Calculated properties

Sb₂Sc₂SeS₃Te₂ (Cm) by PBE0 (remark: doubtful: it includes the strain energy of another functional's geometry) -> energy of mixing from SbScSe2Te and SbScS2Te in the Cm structure 18.61 meV/atom